Within ωB97M-V/C-PCM//B3LYP-D4, the aqueous cleavage of the Si-N bond of Si(NH2)2(OH)-NH2 (a cluster model of silicon nitride) by F⁻ (3 further explicit waters, etchant at 1 mol/L, associative path) (remark: this method missed its lab check) is found to have a Gibbs energy of the reactant complex relative to the separated reactants (25 °C) of 20.8 kJ/mol, a Gibbs energy of the first transition state relative to the separated reactants (Si-F forms, 25 °C) of 64.8 kJ/mol, a Gibbs energy of the first intermediate relative to the separated reactants (adduct, 25 °C) of 42.5 kJ/mol, a Gibbs energy of the second transition state relative to the separated reactants (H transfer, 25 °C) of 45.7 kJ/mol, a Gibbs energy of the second intermediate relative to the separated reactants (adduct, 25 °C) of 37.0 kJ/mol and a Gibbs energy of the third transition state relative to the separated reactants (Si-N breaks and H transfer, 25 °C) of 35.5 kJ/mol.
Within ωB97M-V/SMD//B3LYP-D4, hydrolytic Si–N scission mediated by aqueous NH$_{3}$ in a Si(NHSiH$_{3}$)$_{2}$F-NHSiH$_{3}$ cluster representing silicon nitride (3 further explicit waters, etchant at 1 mol/L, associative path) (remark: this method missed its lab check) is found to have a Gibbs energy of the reactant complex relative to the separated reactants (25 °C) of 30.0 kJ/mol, a Gibbs energy of the first transition state relative to the separated reactants (Si-O forms and H transfer, 25 °C) of 48.9 kJ/mol, a Gibbs energy of the first intermediate relative to the separated reactants (adduct, 25 °C) of 17.6 kJ/mol, a Gibbs energy of the second transition state relative to the separated reactants (H transfer, 25 °C) of 36.5 kJ/mol, a Gibbs energy of the second intermediate relative to the separated reactants (adduct, 25 °C) of 14.7 kJ/mol and a Gibbs energy of the third transition state relative to the separated reactants (Si-N breaks, 25 °C) of 16.3 kJ/mol.
HF$_{2}$⁻-mediated cleavage of the Ge-O bond of GeH$_{3}$-OH in water (3 further explicit waters, etchant at 1 mol/L, associative path) was studied in LC-ωPBE-D3(BJ)/SMD//B3LYP-D4 (remark: this method missed its lab check), where its Gibbs energy of the reactant complex relative to the separated reactants (25 °C) equals 21.8 kJ/mol, its Gibbs energy of the intermediate relative to the separated reactants (adduct, 25 °C) equals 25.3 kJ/mol and its Gibbs energy of the product complex relative to the separated reactants (25 °C) equals 14.4 kJ/mol.
Within LC-ωPBE-D3(BJ)/SMD//B3LYP-D4, the aqueous cleavage of the Ge-H bond of Ge(SiH3)F2-H (a cluster model of SiGe) by F⁻ (3 further explicit waters, etchant at 1 mol/L, associative path) (remark: this method missed its lab check) is found to have a Gibbs energy of the reactant complex relative to the separated reactants (25 °C) of 39.0 kJ/mol, a Gibbs energy of the intermediate relative to the separated reactants (adduct, 25 °C) of 11.8 kJ/mol, a Gibbs energy of the second transition state relative to the separated reactants (Ge-O forms, Ge-H breaks and 3 H transfers, 25 °C) of 145.7 kJ/mol and a Gibbs energy of the product complex relative to the separated reactants (25 °C) of -18.9 kJ/mol.
the aqueous cleavage of the Si-O bond of Si(OCH3)2(CH2OC(O)(CH2CH2CH3))-OCH3 by acid hydrolysis with H3O⁺ (3 further explicit waters, etchant at 1 mol/L, associative path) was studied in ωB97M-V/SMD//B3LYP-D4 (remark: this method missed its lab check; probably too high, as the hydronium must stay beside the bond), where its Gibbs energy of the reactant complex relative to the separated reactants (25 °C) equals 20.6 kJ/mol, its Gibbs energy of the first transition state relative to the separated reactants (Si-O forms and H transfer, 25 °C) equals 59.3 kJ/mol, its Gibbs energy of the first intermediate relative to the separated reactants (adduct, 25 °C) equals 55.7 kJ/mol, its Gibbs energy of the second intermediate relative to the separated reactants (adduct, 25 °C) equals 55.1 kJ/mol, its Gibbs energy of the second transition state relative to the separated reactants (Si-O breaks and H transfer, 25 °C) equals 66.6 kJ/mol and its Gibbs energy of the product complex relative to the separated reactants (25 °C) equals 30.5 kJ/mol.
H$_{3}$O⁺-assisted hydrolysis of In(OH)$_{2}$(H$_{2}$O)–PH$_{2}$ (a cluster mimicking InP) at the In–P bond in water (3 further explicit waters, etchant at 1 mol/L, hydrolysis) was studied in DLPNO-CCSD(T)/CBS//B3LYP-D4 plus ωB97M-V/SMD solvation (remark: this method missed its lab check; includes the metal's uptake of water; the metal may hold too few waters), where its Gibbs energy of the reactant complex relative to the separated reactants (25 °C) equals -32.2 kJ/mol, its Gibbs energy of the first transition state relative to the separated reactants (H transfer, 25 °C) equals 66.2 kJ/mol, its Gibbs energy of the intermediate relative to the separated reactants (with the bond whole and no new group other than water on the metal, 25 °C) equals 4.5 kJ/mol, its Gibbs energy of the second transition state relative to the separated reactants (In-P breaks, 25 °C) equals 8.6 kJ/mol and its Gibbs energy of the product complex relative to the separated reactants (25 °C) equals 3.9 kJ/mol.
Within ωB97M-V/SMD//B3LYP-D4, the aqueous HO$_{2}$⁻ etch step that breaks the Si-O bond of the SiO$_{2}$ model cluster Si(OH)$_{3}$-OSiH$_{3}$ but not the etchant's O-O bond (3 further explicit waters, etchant at 1 mol/L, associative path) (remark: this method missed its lab check) is found to have a Gibbs energy of the reactant complex relative to the separated reactants (25 °C) of -18.3 kJ/mol, a Gibbs energy of the first transition state relative to the separated reactants (Si-O forms, 25 °C) of 18.1 kJ/mol, a Gibbs energy of the intermediate relative to the separated reactants (adduct, 25 °C) of 3.8 kJ/mol, a Gibbs energy of the second transition state relative to the separated reactants (Si-O breaks, 25 °C) of 47.8 kJ/mol and a Gibbs energy of the product complex relative to the separated reactants (25 °C) of 5.8 kJ/mol.
Within r2SCAN-D4/SMD//B3LYP-D4, the aqueous cleavage of the Si-O bond of Si(CH3)3-OSi(CH3)2(OSi(CH3)3) by OH⁻ (3 further explicit waters, etchant at 1 mol/L, associative path) (remark: this method missed its lab check) is found to have a Gibbs energy of the reactant complex relative to the separated reactants (25 °C) of 29.4 kJ/mol, a Gibbs energy of the first transition state relative to the separated reactants (Si-O forms, 25 °C) of 81.4 kJ/mol, a Gibbs energy of the intermediate relative to the separated reactants (adduct, 25 °C) of 72.9 kJ/mol, a Gibbs energy of the second transition state relative to the separated reactants (Si-O breaks, 25 °C) of 88.5 kJ/mol and a Gibbs energy of the product complex relative to the separated reactants (25 °C) of 13.7 kJ/mol.
H$_{3}$O⁺-assisted hydrolysis of Sc(OH)F(H$_{2}$O)–OSc(OH)$_{2}$(H$_{2}$O) (a cluster mimicking Sc$_{2}$O$_{3}$) at the Sc–O bond in water (3 further explicit waters, etchant at 1 mol/L, hydrolysis) was studied in PBE0-D3(BJ)/SMD//B3LYP-D4 (remark: this method missed its lab check; includes the metal's uptake of water; the metal may hold too few waters; forms with a further bridge, which can be much lower, were left out), where its Gibbs energy of the reactant complex relative to the separated reactants (25 °C) equals -95.4 kJ/mol, its Gibbs energy of the transition state relative to the separated reactants (Sc-O breaks, 25 °C) equals -45.3 kJ/mol and its Gibbs energy of the product complex relative to the separated reactants (25 °C) equals -59.2 kJ/mol.
Ga–N bond cleavage in GaCl$_{2}$(H$_{2}$O)-NH$_{2}$ (a cluster model of GaN) by HBr in aqueous solution (3 further explicit waters, etchant at 1 mol/L, its parts already together, a path on which the metal first binds the new group) was studied in ωB97M-V/C-PCM//B3LYP-D4 (remark: this method missed its lab check; includes the metal's uptake of water; the metal may hold too few waters), where its Gibbs energy of the reactant complex relative to the separated reactants (25 °C) equals -8.6 kJ/mol, its Gibbs energy of the first transition state relative to the separated reactants (Ga-Br forms, 25 °C) equals 10.1 kJ/mol, its Gibbs energy of the intermediate relative to the separated reactants (with the bond whole and a new group other than water on the metal, 25 °C) equals -13.5 kJ/mol, its Gibbs energy of the second transition state relative to the separated reactants (Ga-N breaks and H transfer, 25 °C) equals 38.3 kJ/mol and its Gibbs energy of the product complex relative to the separated reactants (25 °C) equals -33.2 kJ/mol.
Within ωB97M-V/C-PCM//B3LYP-D4, Ge–O bond cleavage in Ge(OH)F$_{2}$-OGe(OH)$_{3}$ (a cluster model of GeO$_{2}$) by HCl in aqueous solution (3 further explicit waters, etchant at 1 mol/L, its parts already together, associative path) (remark: this method missed its lab check) is found to have a Gibbs energy of the reactant complex relative to the separated reactants (25 °C) of 21.7 kJ/mol, a Gibbs energy of the first transition state relative to the separated reactants (Ge-Cl forms, 25 °C) of 16.6 kJ/mol, a Gibbs energy of the first intermediate relative to the separated reactants (adduct, 25 °C) of -8.5 kJ/mol, a Gibbs energy of the second transition state relative to the separated reactants (Ge-O forms and H transfer, 25 °C) of 8.6 kJ/mol, a Gibbs energy of the second intermediate relative to the separated reactants (adduct, 25 °C) of -11.8 kJ/mol and a Gibbs energy of the third transition state relative to the separated reactants (2 H transfers, 25 °C) of 2.8 kJ/mol.
Within r2SCAN-D4/SMD//B3LYP-D4, the aqueous oxidation of the Si-Sb bond of SiH2(OH)-SbH2 (a cluster model of antimony-doped silicon) by H2O2 (3 further explicit waters, etchant at 1 mol/L, multistep oxidation) (remark: this method missed its lab check) is found to have a Gibbs energy of the reactant complex relative to the separated reactants (25 °C) of 19.0 kJ/mol, a Gibbs energy of the first intermediate relative to the separated reactants (adduct, 25 °C) of 57.4 kJ/mol, a Gibbs energy of the second transition state relative to the separated reactants (Si-Sb breaks, 25 °C) of 72.5 kJ/mol, a Gibbs energy of the second intermediate relative to the separated reactants (with the bond broken and a new group on the center, 25 °C) of 52.7 kJ/mol, a Gibbs energy of the third transition state relative to the separated reactants (Sb-O forms, O-O breaks and H transfer, 25 °C) of 47.4 kJ/mol and a Gibbs energy of the product complex relative to the separated reactants (25 °C) of -403.6 kJ/mol.
Within ωB97M-V/SMD//B3LYP-D4, the aqueous cleavage of the Si-N bond of Si(NHSiH3)2F-NHSiH3 (a cluster model of silicon nitride) by F⁻ with NH4⁺ (3 further explicit waters, etchant at 1 mol/L, its parts already together, associative path) (remark: this method missed its lab check) is found to have a Gibbs energy of the reactant complex relative to the separated reactants (25 °C) of 23.6 kJ/mol, a Gibbs energy of the first transition state relative to the separated reactants (Si-F forms, 25 °C) of 42.7 kJ/mol, a Gibbs energy of the first intermediate relative to the separated reactants (adduct, 25 °C) of 4.4 kJ/mol, a Gibbs energy of the second transition state relative to the separated reactants (H transfer, 25 °C) of 25.5 kJ/mol, a Gibbs energy of the second intermediate relative to the separated reactants (adduct, 25 °C) of 18.8 kJ/mol and a Gibbs energy of the third transition state relative to the separated reactants (Si-N breaks, 25 °C) of 34.2 kJ/mol.
the aqueous cleavage of the Si-H bond of Si(AsH2)(SiH3)(OH)-H (a cluster model of silicon with arsenic) by HF2⁻ (3 further explicit waters, etchant at 1 mol/L, associative path) was studied in r2SCAN-D4/SMD//B3LYP-D4 (remark: this method missed its lab check), where its Gibbs energy of the reactant complex relative to the separated reactants (25 °C) equals 11.4 kJ/mol, its Gibbs energy of the first transition state relative to the separated reactants (Si-F forms, 25 °C) equals 44.0 kJ/mol, its Gibbs energy of the intermediate relative to the separated reactants (adduct, 25 °C) equals 29.3 kJ/mol, its Gibbs energy of the second transition state relative to the separated reactants (Si-H breaks and H transfer, 25 °C) equals 40.6 kJ/mol and its Gibbs energy of the product complex relative to the separated reactants (25 °C) equals -72.4 kJ/mol.
the aqueous cleavage of the Si-O bond of Si(OH)-O at a bridgehead of the cage Si(OSiH2O)3SiH (a cluster model of SiO2) by HF2⁻ (3 further explicit waters, etchant at 1 mol/L, associative path) was studied in PBE0-D3(BJ)/SMD//B3LYP-D4 (remark: this method missed its lab check), where its Gibbs energy of the reactant complex relative to the separated reactants (25 °C) equals 18.1 kJ/mol, its Gibbs energy of the first transition state relative to the separated reactants (Si-F forms, 25 °C) equals 51.3 kJ/mol, its Gibbs energy of the intermediate relative to the separated reactants (adduct, 25 °C) equals 36.2 kJ/mol, its Gibbs energy of the second transition state relative to the separated reactants (Si-O breaks and H transfer, 25 °C) equals 44.5 kJ/mol and its Gibbs energy of the product complex relative to the separated reactants (25 °C) equals 7.8 kJ/mol.
Within ωB97M-V/C-PCM//B3LYP-D4, In–P bond scission in aqueous In(OH)$_{2}$(H$_{2}$O)-PH$_{2}$, a molecular model of InP, by H2O with the aid of NH$_{3}$ (3 further explicit waters, etchant at 1 mol/L, hydrolysis) (remark: this method missed its lab check; includes the metal's uptake of water; the metal may hold too few waters) is found to have a Gibbs energy of the reactant complex relative to the separated reactants (25 °C) of -24.2 kJ/mol, a Gibbs energy of the first transition state relative to the separated reactants (H transfer, 25 °C) of 71.2 kJ/mol, a Gibbs energy of the intermediate relative to the separated reactants (with the bond whole and no new group other than water on the metal, 25 °C) of 20.1 kJ/mol and a Gibbs energy of the product complex relative to the separated reactants (25 °C) of 14.4 kJ/mol.
Within PBE0-D3(BJ)/SMD//B3LYP-D4, SiHF$_{2}$-H oxidation at the Si-H bond (oxidant: AcOOH, solvent: water) (3 further explicit waters, etchant at 1 mol/L, multistep oxidation) (remark: this method missed its lab check) is found to have a Gibbs energy of the reactant complex relative to the separated reactants (25 °C) of 28.2 kJ/mol, a Gibbs energy of the first transition state relative to the separated reactants (Si-O forms and H transfer, 25 °C) of 25.2 kJ/mol, a Gibbs energy of the intermediate relative to the separated reactants (adduct, 25 °C) of 24.2 kJ/mol, a Gibbs energy of the second transition state relative to the separated reactants (H-O forms, Si-H breaks, O-O breaks and H transfer, 25 °C) of 58.8 kJ/mol and a Gibbs energy of the product complex relative to the separated reactants (25 °C) of -436.9 kJ/mol.
the aqueous cleavage of the Ge-O bond of Ge(OH)F2-OGe(OH)3 (a cluster model of GeO2) by acid hydrolysis with H3O⁺ (3 further explicit waters, etchant at 1 mol/L, associative path) was studied in r2SCAN-D4/SMD//B3LYP-D4 (remark: this method missed its lab check; probably too high, as the hydronium must stay beside the bond), where its Gibbs energy of the reactant complex relative to the separated reactants (25 °C) equals 22.2 kJ/mol, its Gibbs energy of the first transition state relative to the separated reactants (Ge-O forms, 25 °C) equals 36.8 kJ/mol, its Gibbs energy of the first intermediate relative to the separated reactants (adduct, 25 °C) equals 13.1 kJ/mol, its Gibbs energy of the second transition state relative to the separated reactants (Ge-O forms, 25 °C) equals 46.6 kJ/mol, its Gibbs energy of the second intermediate relative to the separated reactants (adduct, 25 °C) equals 4.5 kJ/mol and its Gibbs energy of the third intermediate relative to the separated reactants (adduct, 25 °C) equals 10.4 kJ/mol.
Within LC-ωPBE-D3(BJ)/SMD//B3LYP-D4, the aqueous oxidation of the Si-Si bond of Si(OH)-Si at a corner of a ten-atom cage cut from silicon and capped with H, as on a (111) face (a cluster model of silicon) by peracetic acid (3 further explicit waters, etchant at 1 mol/L, multistep oxidation) (remark: this method missed its lab check) is found to have a Gibbs energy of the reactant complex relative to the separated reactants (25 °C) of 14.2 kJ/mol, a Gibbs energy of the first transition state relative to the separated reactants (Si-O forms and 2 H transfers, 25 °C) of 75.5 kJ/mol, a Gibbs energy of the intermediate relative to the separated reactants (adduct, 25 °C) of 79.5 kJ/mol, a Gibbs energy of the second transition state relative to the separated reactants (Si-O forms, Si-Si breaks and O-O breaks, 25 °C) of 110.2 kJ/mol and a Gibbs energy of the product complex relative to the separated reactants (25 °C) of -479.0 kJ/mol.
Within ωB97M-V/C-PCM//B3LYP-D4, Si–H oxidation in Si(GeH$_{3}$)$_{3}$–H (SiGe model cluster) by HO$_{2}$⁻(aq) (3 further explicit waters, etchant at 1 mol/L, multistep oxidation) (remark: this method missed its lab check) is found to have a Gibbs energy of the reactant complex relative to the separated reactants (25 °C) of 31.5 kJ/mol, a Gibbs energy of the first transition state relative to the separated reactants (Si-O forms, 25 °C) of 27.7 kJ/mol, a Gibbs energy of the intermediate relative to the separated reactants (adduct, 25 °C) of 7.0 kJ/mol and a Gibbs energy of the product complex relative to the separated reactants (25 °C) of -409.8 kJ/mol.
Within r2SCAN-D4/SMD//B3LYP-D4, the H2NCH2CH2NH2-assisted aqueous reaction Si(NHSiH$_{3}$)$_{2}$F-NHSiH$_{3}$ + H2O (Si–N cleavage, silicon nitride cluster model) (3 further explicit waters, etchant at 1 mol/L, associative path) (remark: this method missed its lab check) is found to have a Gibbs energy of the reactant complex relative to the separated reactants (25 °C) of 21.5 kJ/mol, a Gibbs energy of the first transition state relative to the separated reactants (Si-O forms, 25 °C) of 43.4 kJ/mol, a Gibbs energy of the first intermediate relative to the separated reactants (adduct, 25 °C) of 18.9 kJ/mol, a Gibbs energy of the second intermediate relative to the separated reactants (adduct, 25 °C) of 2.0 kJ/mol, a Gibbs energy of the third transition state relative to the separated reactants (H transfer, 25 °C) of 20.1 kJ/mol and a Gibbs energy of the third intermediate relative to the separated reactants (adduct, 25 °C) of 5.1 kJ/mol.
Within ωB97M-V/C-PCM//B3LYP-D4, the aqueous cleavage of the Si-N bond of Si(NH2)3-N(SiH3)2 (a cluster model of silicon nitride) by water (helped by ethylenediamine) (3 further explicit waters, etchant at 1 mol/L, associative path) (remark: this method missed its lab check) is found to have a Gibbs energy of the reactant complex relative to the separated reactants (25 °C) of 23.9 kJ/mol, a Gibbs energy of the first transition state relative to the separated reactants (Si-O forms and H transfer, 25 °C) of 78.5 kJ/mol, a Gibbs energy of the first intermediate relative to the separated reactants (adduct, 25 °C) of 61.6 kJ/mol, a Gibbs energy of the second transition state relative to the separated reactants (H transfer, 25 °C) of 78.2 kJ/mol, a Gibbs energy of the second intermediate relative to the separated reactants (adduct, 25 °C) of 7.7 kJ/mol and a Gibbs energy of the third transition state relative to the separated reactants (Si-N breaks, 25 °C) of 84.2 kJ/mol.
Within ωB97M-V/C-PCM//B3LYP-D4, Si–O bond cleavage in Si(OSiH$_{3}$)$_{3}$-OH (a cluster model of SiO$_{2}$) by H$_{3}$PO$_{4}$ in aqueous solution (3 further explicit waters, etchant at 1 mol/L, associative path) (remark: this method missed its lab check) is found to have a Gibbs energy of the reactant complex relative to the separated reactants (25 °C) of 23.2 kJ/mol, a Gibbs energy of the first transition state relative to the separated reactants (Si-O forms, 25 °C) of 54.4 kJ/mol, a Gibbs energy of the first intermediate relative to the separated reactants (adduct, 25 °C) of 50.5 kJ/mol, a Gibbs energy of the second transition state relative to the separated reactants (H transfer, 25 °C) of 69.5 kJ/mol, a Gibbs energy of the second intermediate relative to the separated reactants (adduct, 25 °C) of 52.7 kJ/mol and a Gibbs energy of the third transition state relative to the separated reactants (Si-O breaks, 25 °C) of 53.4 kJ/mol.
the hydrolysis of the Si–H bond of Si(OH)$_{2}$F-H in water (3 further explicit waters, in pure water, associative path) was studied in r2SCAN-D4/SMD//B3LYP-D4 (remark: this method missed its lab check), where its Gibbs energy of the reactant complex relative to the separated reactants (25 °C) equals 2.9 kJ/mol, its Gibbs energy of the first transition state relative to the separated reactants (Si-O forms and 2 H transfers, 25 °C) equals 50.2 kJ/mol, its Gibbs energy of the intermediate relative to the separated reactants (adduct, 25 °C) equals 48.0 kJ/mol, its Gibbs energy of the second transition state relative to the separated reactants (Si-H breaks and H transfer, 25 °C) equals 61.2 kJ/mol and its Gibbs energy of the product complex relative to the separated reactants (25 °C) equals -78.6 kJ/mol.
Within PBE0-D3(BJ)/SMD//B3LYP-D4, neutral hydrolysis of the Si–N bond in SiH$_{2}$(NH$_{2}$)-NHSiH$_{3}$ (a cluster model of H-rich nitride or polysilazane) in aqueous solution (3 further explicit waters, in pure water, associative path) (remark: this method missed its lab check) is found to have a Gibbs energy of the reactant complex relative to the separated reactants (25 °C) of 11.1 kJ/mol, a Gibbs energy of the first transition state relative to the separated reactants (Si-O forms, 25 °C) of 74.3 kJ/mol, a Gibbs energy of the first intermediate relative to the separated reactants (adduct, 25 °C) of -14.0 kJ/mol, a Gibbs energy of the second transition state relative to the separated reactants (H transfer, 25 °C) of 17.2 kJ/mol, a Gibbs energy of the second intermediate relative to the separated reactants (adduct, 25 °C) of 15.5 kJ/mol and a Gibbs energy of the third intermediate relative to the separated reactants (adduct, 25 °C) of -1.6 kJ/mol.
Within PBE0-D3(BJ)/SMD//B3LYP-D4, Ta-O cleavage by aqueous acetic acid in a TaO(OH)$_{2}$-OTaO(OH)$_{2}$ cluster representing Ta$_{2}$O$_{5}$ (3 further explicit waters, etchant at 1 mol/L, a path on which the metal first binds the new group) (remark: this method missed its lab check; includes the metal's uptake of water; the metal may hold too few waters; forms with a further bridge, which can be much lower, were left out) is found to have a Gibbs energy of the reactant complex relative to the separated reactants (25 °C) of -47.1 kJ/mol, a Gibbs energy of the first transition state relative to the separated reactants (Ta-O forms, 25 °C) of -39.9 kJ/mol, a Gibbs energy of the first intermediate relative to the separated reactants (with the bond whole and a new group other than water on the metal, 25 °C) of -80.1 kJ/mol, a Gibbs energy of the second transition state relative to the separated reactants (H transfer, 25 °C) of -67.1 kJ/mol, a Gibbs energy of the second intermediate relative to the separated reactants (with the bond whole and a new group other than water on the metal, 25 °C) of -66.0 kJ/mol and a Gibbs energy of the third transition state relative to the separated reactants (Ta-O breaks, 25 °C) of -8.6 kJ/mol.
the aqueous cleavage of the Si-Si bond of SiH2(SiH3)-SiH3 (a cluster model of silicon) by F⁻ (no further explicit waters, etchant at 1 mol/L) was studied in ωB97M-V/C-PCM//B3LYP-D4 (remark: this method missed its lab check; with so few waters the separated reactants lie too high, so the etchant seems too reactive), where its Gibbs energy of the reactant complex relative to the separated reactants (25 °C) equals 15.5 kJ/mol and its Gibbs energy of the product complex relative to the separated reactants (25 °C) equals 14.7 kJ/mol.
the aqueous cleavage of the Si-Cl bond of SiCl(OH)2-Cl by water (3 further explicit waters, in pure water, associative path) was studied in ωB97M-V/SMD//B3LYP-D4 (remark: this method missed its lab check), where its Gibbs energy of the reactant complex relative to the separated reactants (25 °C) equals 5.7 kJ/mol, its Gibbs energy of the first transition state relative to the separated reactants (Si-O forms, 25 °C) equals 33.8 kJ/mol, its Gibbs energy of the intermediate relative to the separated reactants (adduct, 25 °C) equals 18.4 kJ/mol and its Gibbs energy of the product complex relative to the separated reactants (25 °C) equals -25.4 kJ/mol.
the aqueous cleavage of the Si-O bond of Si(OH)3-OAl(OH)3⁻ (a cluster model of a silicate of Al) by water (3 further explicit waters, in pure water, associative path) was studied in r2SCAN-D4/SMD//B3LYP-D4 (remark: this method missed its lab check; includes the metal's uptake of water; the metal may hold too few waters; forms with a further bridge, which can be much lower, were left out), where its Gibbs energy of the reactant complex relative to the separated reactants (25 °C) equals -11.6 kJ/mol, its Gibbs energy of the first transition state relative to the separated reactants (Si-O forms and 2 H transfers, 25 °C) equals 92.3 kJ/mol, its Gibbs energy of the intermediate relative to the separated reactants (adduct, 25 °C) equals 52.1 kJ/mol, its Gibbs energy of the second transition state relative to the separated reactants (Si-O breaks, 25 °C) equals 54.0 kJ/mol and its Gibbs energy of the product complex relative to the separated reactants (25 °C) equals 8.4 kJ/mol.
the aqueous cleavage of the W-O bond of WO2(OH)-OWO2OH (a cluster model of WO3) by OH⁻ (3 further explicit waters, etchant at 1 mol/L, hydrolysis) was studied in DLPNO-CCSD(T)/CBS//B3LYP-D4 plus ωB97M-V/SMD solvation (remark: this method missed its lab check; includes the metal's uptake of water; the metal may hold too few waters; forms with a further bridge, which can be much lower, were left out), where its Gibbs energy of the reactant complex relative to the separated reactants (25 °C) equals -117.5 kJ/mol, its Gibbs energy of the transition state relative to the separated reactants (W-O breaks, 25 °C) equals -57.4 kJ/mol and its Gibbs energy of the product complex relative to the separated reactants (25 °C) equals -67.1 kJ/mol.
Within r2SCAN-D4/SMD//B3LYP-D4, the aqueous cleavage of the Si-C bond of Si(OH)3-C≡CH (a cluster model of a low-k film, as made or after a plasma) by HF2⁻ (3 further explicit waters, etchant at 1 mol/L, associative path) (remark: this method missed its lab check) is found to have a Gibbs energy of the reactant complex relative to the separated reactants (25 °C) of -2.0 kJ/mol, a Gibbs energy of the first transition state relative to the separated reactants (Si-F forms, 25 °C) of 46.3 kJ/mol, a Gibbs energy of the first intermediate relative to the separated reactants (adduct, 25 °C) of 23.4 kJ/mol, a Gibbs energy of the second transition state relative to the separated reactants (Si-C breaks, 25 °C) of 51.7 kJ/mol, a Gibbs energy of the second intermediate relative to the separated reactants (with the bond broken and a new group on the center, 25 °C) of 16.7 kJ/mol and a Gibbs energy of the third transition state relative to the separated reactants (2 H transfers, 25 °C) of 20.1 kJ/mol.
the aqueous-phase reaction of HF$_{2}$⁻ with GeH(GeH$_{3}$)$_{2}$-GeH$_{3}$ (Ge cluster model) that breaks the Ge-Ge bond (3 further explicit waters, etchant at 1 mol/L, direct path with no adduct) was studied in ωB97M-V/C-PCM//B3LYP-D4 (remark: this method missed its lab check), where its Gibbs energy of the reactant complex relative to the separated reactants (25 °C) equals 43.3 kJ/mol, its Gibbs energy of the transition state relative to the separated reactants (Ge-F forms, Ge-Ge breaks and H transfer, 25 °C) equals 161.8 kJ/mol and its Gibbs energy of the product complex relative to the separated reactants (25 °C) equals 48.5 kJ/mol.